First-principles data

SCAN+rVV10 predicts that Ba2IrO4(100) surface in I4/mmm, tetragonal (6.0 Å film) (remark: doubtful: it includes the strain energy of another functional's geometry) has a γ_surf of 1.2 J/m².
r2SCAN gives the point defect Ca_Mg (4-fold site) in ordered Mg2.5Zn0.5Ga in P63/mmc, hexagonal (1 in 30) a ΔE_sub of -0.3 eV.
HSE06 gives Zr2Co2Al in Immm, orthorhombic a density of states within about 0.4 eV of the Fermi energy of 0.561 states/eV per atom.
r2SCAN predicts that FeTaNbO6 in Cm has a net spin moment of 0.4 Bohr magnetons per atom.
r2SCAN+SOC gives the (100) surface of TaNbPd in P4/nmm (6.5 Å film) a theoretical VBM–CBM gap of 0.0 eV.
HISS+SOC predicts that the (100) surface of BaZn2AlGe in I4mm (8.9 Å film) has a theoretical VBM–CBM gap of 0.0 eV.
r2SCAN+rVV10 predicts that YCuBC(100) surface in P4/nmm, tetragonal (7.1 Å film) (remark: doubtful: it includes the strain energy of another functional's geometry) has a γ_surf of 2.3 J/m².
PBEsol+DMFT predicts that MnGaGe in P4/nmm, tetragonal has a largest long-lived d-shell local moment in the paramagnetic state of 2.474 Bohr magnetons and a max. instantaneous d moment of 2.945 Bohr magnetons.
r2SCAN gives BaAgPb6 in P4/mmm, tetragonal an average volume per atom of 34 Å³ per atom.
rSCAN gives ordered Sn0.2Ge0.8 in C2/m, monoclinic (remark: doubtful) a density of states within about 0.4 eV of the Fermi energy of 0.110 states/eV per atom.
WC gives Zr8N3O2(110) surface in C2/m, monoclinic (16.5 Å film) (remark: doubtful: it includes the strain energy of another functional's geometry) a γ_surf of 2.1 J/m².
r2SCAN+D3(BJ) gives the neutral point defect Y_Ga (site 2 of 2) in YSc2GaN4 in R3m, rhombohedral (48-atom cell, from the pure elements) an energy of formation of -2.9 eV.